Q: What does r2SCAN give for an O atom (bonded to 2 In and 3 Zn; 3.39 Å from the defect) at an O vacancy holding one H (charge +1; as H on metal; the missing O was bonded to 1 In, 1 Ga and 1 Zn; nearest metals Ga at 1.7 Å, Zn at 2.0 Å, In at 2.3 Å, Ga at 2.8 Å and Ga at 3.3 Å) in amorphous InGaZnO4 of low density (5.53 g/cm³) (remark: such values missed their lab check; a learned potential made the glass; includes a lasting rearrangement of the glass)?
A: The C_Q (e²qQ/h) of ¹⁷O is -1.60 MHz and the asymmetry parameter η of the electric field gradient tensor is 0.68.

Q: What does r2SCAN give for an O atom (bonded to 2 In and 2 Ga; 3.34 Å from the defect) at interstitial H (charge +1; as a hydroxyl; nearest metals Zn at 2.3 Å, Zn at 2.4 Å, In at 2.7 Å, In at 2.8 Å and Ga at 2.9 Å) in amorphous In-Ga-Zn-O (In:Ga:Zn = 4:2:3) (remark: such values missed their lab check; a learned potential made the glass; the structure isn't a minimum in HSE06; includes a lasting rearrangement of the glass)?
A: The C_Q (e²qQ/h) of ¹⁷O is -2.05 MHz and the asymmetry parameter η of the electric field gradient tensor is 0.82.

Q: What does LAK on r²SCAN geometries give for an O atom (bonded to 3 In; to 4 In without the defect; 3.62 Å from the defect) at an O vacancy (charge 0; the missing O was bonded to 3 In; nearest metals In at 1.8 Å, In at 1.8 Å, In at 2.1 Å, Ga at 3.6 Å and Zn at 3.7 Å) in amorphous In-Ga-Zn-O (In:Ga:Zn = 3:1:2) (remark: such values missed their lab check; a learned potential made the glass)?
A: The C_Q (e²qQ/h) of ¹⁷O is 2.87 MHz.

Q: What does LAK on r²SCAN geometries give for an O atom (bonded to 1 Ga and 3 Zn; 3.53 Å from the defect) at interstitial H (charge -1; as a hydroxyl; nearest metals Zn at 2.2 Å, Ga at 2.3 Å, Zn at 2.5 Å, Zn at 2.6 Å and Zn at 2.7 Å) in Ga-Zn-O in the amorphous phase (Ga:Zn at. ratio 1:5) (remark: such values missed their lab check; a learned potential made the glass; metals trap two of the electrons, and in HSE06 such forms are almost never as stable as charge +1; includes a lasting rearrangement of the glass)?
A: The C_Q (e²qQ/h) of ¹⁷O is -2.74 MHz.

Task: estimate the r2SCAN result for an O atom (bonded to 2 In and 2 Ga; 3.14 Å from the defect) at an O vacancy (charge 0; the missing O was bonded to 2 In and 1 Ga; nearest metals In at 1.5 Å, In at 1.8 Å, Ga at 1.9 Å, Ga at 3.5 Å and In at 3.6 Å) in In-Ga-O in the amorphous phase (In:Ga at. ratio 2:1) (remark: such values missed their lab check; a learned potential made the glass; the sign means little, as η is near 1).
Answer: C_Q (e²qQ/h) of ¹⁷O 2.98 MHz and asymmetry parameter η of the electric field gradient tensor 0.93

Task: estimate the HSE06 on r²SCAN geometries result for an O atom (bonded to 2 Ga and 1 Zn; 3.72 Å from the defect) at interstitial H (charge +1; as a hydroxyl; nearest metals Zn at 2.5 Å, Zn at 2.6 Å, Ga at 2.7 Å, In at 2.7 Å and In at 2.9 Å) in amorphous In-Ga-Zn oxide (In:Ga:Zn = 2:2:1) (remark: such values missed their lab check; a learned potential made the glass).
Answer: C_Q (e²qQ/h) of ¹⁷O 3.67 MHz

Task: estimate the r2SCAN result for an O atom (bonded to 1 In and 2 Ga; 3.89 Å from the defect) at an O vacancy (charge +2; the missing O was bonded to 2 Ga and 1 Zn; nearest metals Zn at 2.0 Å, Ga at 2.2 Å, Ga at 2.3 Å, Ga at 2.5 Å and Ga at 3.3 Å) in amorphous In-Ga-Zn-O (In:Ga:Zn = 2:1:1) (remark: such values missed their lab check; a learned potential made the glass; the sign means little, as η is near 1).
Answer: C_Q (e²qQ/h) of ¹⁷O 4.89 MHz and asymmetry parameter η of the electric field gradient tensor 0.92

Q: What does r2SCAN give for an O atom (bonded to 1 Ga and 3 Zn; 2.97 Å from the defect) at an O vacancy holding two H (charge +2; as one H on metal and a hydroxyl; the missing O was bonded to 4 Zn; nearest metals Zn at 2.0 Å, Zn at 2.3 Å, Zn at 2.3 Å, Zn at 2.3 Å and Zn at 3.5 Å) in amorphous In-Ga-Zn oxide (In:Ga:Zn = 1:1:4) (remark: such values missed their lab check; a learned potential made the glass; the sign means little, as η is near 1)?
A: The C_Q (e²qQ/h) of ¹⁷O is 2.46 MHz and the asymmetry parameter η of the electric field gradient tensor is 0.95.

Task: estimate the r2SCAN result for an O atom (bonded to 2 In and 1 Ga; 3.59 Å from the defect) at an O vacancy (charge 0; the missing O was bonded to 1 In and 2 Ga; nearest metals Ga at 1.6 Å, Ga at 1.7 Å, In at 2.2 Å, In at 3.3 Å and Ga at 3.5 Å) in In-Ga-O in the amorphous phase (In:Ga at. ratio 1:2) (remark: such values missed their lab check; a learned potential made the glass).
Answer: C_Q (e²qQ/h) of ¹⁷O 4.92 MHz and asymmetry parameter η of the electric field gradient tensor 0.85

Q: What does LAK on r²SCAN geometries give for an O atom (bonded to 3 In at 2.09 to 2.11 Å) in a-In₂O₃ (defect-free, quenched sample 1) (remark: such values missed their lab check; a learned potential made the glass)?
A: The C_Q (e²qQ/h) of ¹⁷O is 5.33 MHz.

Q: What does r2SCAN give for an O atom (bonded to 1 In, 1 Ga and 1 Zn; 1.74 Å from the defect) at interstitial H (charge +1; as a hydroxyl; nearest metals Ga at 2.4 Å, In at 2.4 Å, In at 2.7 Å, Zn at 2.8 Å and Zn at 3.0 Å) in amorphous In-Ga-Zn-O (In:Ga:Zn = 2:1:2) (remark: such values missed their lab check; a learned potential made the glass)?
A: The C_Q (e²qQ/h) of ¹⁷O is -4.33 MHz and the asymmetry parameter η of the electric field gradient tensor is 0.76.

Task: estimate the LAK on r²SCAN geometries result for an O atom (bonded to 3 In and 1 Ga; to 3 In and 1 Zn without the defect; 3.85 Å from the defect) at an O vacancy holding one H (charge +1; as H on metal; the missing O was bonded to 1 In and 3 Zn; nearest metals Zn at 2.0 Å, Zn at 2.1 Å, Zn at 2.4 Å, In at 2.5 Å and In at 3.0 Å) in amorphous In-Ga-Zn-O (In:Ga:Zn = 3:1:1) (remark: such values missed their lab check; a learned potential made the glass).
Answer: C_Q (e²qQ/h) of ¹⁷O -1.20 MHz

Q: What does LAK on r²SCAN geometries give for an O atom (bonded to 2 In and 3 Zn; 3.60 Å from the defect) at interstitial H (charge -1; as a hydroxyl; nearest metals Zn at 2.0 Å, In at 2.4 Å, In at 2.7 Å, In at 2.7 Å and In at 3.0 Å) in In-Zn-O in the amorphous phase (In:Zn at. ratio 1:1) (remark: such values missed their lab check; a learned potential made the glass; metals trap two of the electrons, and in HSE06 such forms are almost never as stable as charge +1)?
A: The C_Q (e²qQ/h) of ¹⁷O is 2.97 MHz.

Q: What does r2SCAN give for an O atom (bonded to 1 In, 2 Ga and 1 Zn; 2.80 Å from the defect) at an O vacancy holding two H (charge +2; as one H on metal and a hydroxyl; the missing O was bonded to 1 Ga and 3 Zn; nearest metals Ga at 1.7 Å, Zn at 2.1 Å, Zn at 2.2 Å, Zn at 2.7 Å and Ga at 3.0 Å) in amorphous In-Ga-Zn-O (In:Ga:Zn = 1:3:2) (remark: such values missed their lab check; a learned potential made the glass; includes a lasting rearrangement of the glass)?
A: The C_Q (e²qQ/h) of ¹⁷O is 2.48 MHz and the asymmetry parameter η of the electric field gradient tensor is 0.71.

Task: estimate the r2SCAN result for an O atom (bonded to 3 In and 1 Ga; 3.75 Å from the defect) at interstitial H (charge -1; as H on metal; nearest metals In at 1.8 Å, In at 2.1 Å, In at 3.1 Å, In at 3.5 Å and In at 3.7 Å) in In-Ga-O in the amorphous phase (In:Ga at. ratio 3:1) (remark: such values missed their lab check; a learned potential made the glass; usually not the lowest form at this charge).
Answer: C_Q (e²qQ/h) of ¹⁷O 1.13 MHz and asymmetry parameter η of the electric field gradient tensor 0.14

Task: estimate the LAK on r²SCAN geometries result for an O atom (neighbours In at 2.06 Å (which has 6 O), In at 2.09 Å (5 O), In at 2.11 Å (6 O); 2.67 Å from the defect) at an O vacancy holding one H (charge -1; as H on metal; the missing O was bonded to 3 In; nearest metals In at 1.9 Å, In at 2.0 Å, In at 2.4 Å, In at 2.7 Å and Zn at 4.0 Å) in amorphous In-Zn oxide (In:Zn = 5:1) (remark: such values missed their lab check; a learned potential made the glass; the structure isn't a minimum in HSE06; it may ionize in a larger cell; metals trap two of the electrons, and in HSE06 such forms are almost never as stable as charge +1).
Answer: C_Q (e²qQ/h) of ¹⁷O 3.47 MHz and asymmetry parameter η of the electric field gradient tensor 0.64

Q: What does r2SCAN give for an O atom (bonded to 3 In and 1 Ga; 3.17 Å from the defect) at an O vacancy (charge 0; the missing O was bonded to 4 In; nearest metals In at 1.7 Å, In at 2.3 Å, In at 2.6 Å, In at 2.7 Å and Ga at 3.4 Å) in amorphous In-Ga-Zn-O (In:Ga:Zn = 10:1:1) (remark: such values missed their lab check; a learned potential made the glass; it may ionize in a larger cell)?
A: The C_Q (e²qQ/h) of ¹⁷O is 2.29 MHz and the asymmetry parameter η of the electric field gradient tensor is 0.63.

Q: What does r2SCAN give for an O atom (bonded to 4 Zn; 2.95 Å from the defect) at an O vacancy holding one H (charge +1; as H on metal; the missing O was bonded to 1 In and 3 Zn; nearest metals Zn at 1.9 Å, Zn at 2.0 Å, In at 2.3 Å, Zn at 2.4 Å and Zn at 3.1 Å) in In-Zn-O in the amorphous phase (In:Zn at. ratio 1:3) (remark: such values missed their lab check; a learned potential made the glass)?
A: The C_Q (e²qQ/h) of ¹⁷O is -1.85 MHz and the asymmetry parameter η of the electric field gradient tensor is 0.41.

Q: What does HSE06 on r²SCAN geometries give for an O atom (bonded to 4 In; 2.87 Å from the defect) at interstitial H (charge -1; as a hydroxyl; nearest metals Zn at 2.4 Å, In at 2.6 Å, In at 2.7 Å, In at 2.7 Å and In at 2.8 Å) in amorphous In-Ga-Zn-O (In:Ga:Zn = 5:1:3) (remark: such values missed their lab check; a learned potential made the glass; it may ionize in a larger cell; metals trap two of the electrons, and in HSE06 such forms are almost never as stable as charge +1)?
A: The C_Q (e²qQ/h) of ¹⁷O is -2.95 MHz.

Q: What does HSE06 on r²SCAN geometries give for an O atom (bonded to 2 Ga and 1 Zn; 2.95 Å from the defect) at an O vacancy holding one H (charge +1; as H on metal; the missing O was bonded to 1 In, 1 Ga and 1 Zn; nearest metals Ga at 2.0 Å, Zn at 2.3 Å, In at 2.7 Å, Zn at 3.3 Å and Zn at 3.5 Å) in amorphous In-Ga-Zn-O (In:Ga:Zn = 1:3:6) (remark: such values missed their lab check; a learned potential made the glass; includes a lasting rearrangement of the glass)?
A: The C_Q (e²qQ/h) of ¹⁷O is 5.32 MHz.

Task: estimate the LAK on r²SCAN geometries result for an O atom (bonded to 1 In and 3 Zn; 3.69 Å from the defect) at an O vacancy (charge +2; the missing O was bonded to 4 In; nearest metals In at 1.8 Å, In at 2.2 Å, In at 2.2 Å, In at 2.8 Å and In at 3.6 Å) in amorphous In-Ga-Zn-O (In:Ga:Zn = 5:1:6) (remark: such values missed their lab check; a learned potential made the glass; includes a lasting rearrangement of the glass; the sign means little, as η is near 1).
Answer: C_Q (e²qQ/h) of ¹⁷O 1.87 MHz

Task: estimate the r2SCAN result for an O atom (bonded to 1 In and 3 Zn; 2.60 Å from the defect) at interstitial H (charge -1; as H on metal; nearest metals Zn at 1.7 Å, Ga at 1.7 Å, Zn at 2.3 Å, Zn at 2.7 Å and Ga at 3.1 Å) in amorphous In-Ga-Zn-O (In:Ga:Zn = 4:1:1) (remark: such values missed their lab check; a learned potential made the glass; usually not the lowest form at this charge).
Answer: C_Q (e²qQ/h) of ¹⁷O 2.15 MHz and asymmetry parameter η of the electric field gradient tensor 0.59

Q: What does LAK on r²SCAN geometries give for an O atom (bonded to 3 In and 1 Zn; 3.95 Å from the defect) at interstitial H (charge +1; as a hydroxyl; nearest metals In at 2.6 Å, In at 2.6 Å, Zn at 2.7 Å, Zn at 2.8 Å and Zn at 3.0 Å) in In-Zn-O in the amorphous phase (In:Zn at. ratio 2:1) (remark: such values missed their lab check; a learned potential made the glass; includes a lasting rearrangement of the glass; the sign means little, as η is near 1)?
A: The C_Q (e²qQ/h) of ¹⁷O is 0.98 MHz.

Task: estimate the r2SCAN result for an O atom (bonded to 1 In, 2 Ga and 1 Zn; 3.28 Å from the defect) at an O vacancy (charge 0; the missing O was bonded to 3 Ga; nearest metals Ga at 1.6 Å, Ga at 1.8 Å, Ga at 2.4 Å, Zn at 2.7 Å and Ga at 3.5 Å) in amorphous In-Ga-Zn-O (In:Ga:Zn = 1:2:1) (remark: such values missed their lab check; a learned potential made the glass).
Answer: C_Q (e²qQ/h) of ¹⁷O 1.63 MHz and asymmetry parameter η of the electric field gradient tensor 0.32

Task: estimate the HSE06 on r²SCAN geometries result for an O atom (bonded to 2 In and 2 Zn at 1.92 to 2.22 Å) in amorphous In-Ga-Zn-O (In:Ga:Zn = 1:1:2) (defect-free, quenched sample 5) (remark: such values missed their lab check; a learned potential made the glass).
Answer: C_Q (e²qQ/h) of ¹⁷O -2.35 MHz